First-principles data

Q: What does PBEsol give for R-Nb2O5 in C2/m, monoclinic (+1% axial strain in the [100] direction)?
A: The effective mass of electrons is 0.58 m_0.
Measurements on Nb2O5 (α) find an electron mass of 4 m_e (oxygen-deficient, n-type, Seebeck effect).

Task: estimate the PBE result for Pb2HfZrO6 in P4/mmm, tetragonal (remark: doubtful).
Answer: effective mass of electrons 0.28 m_0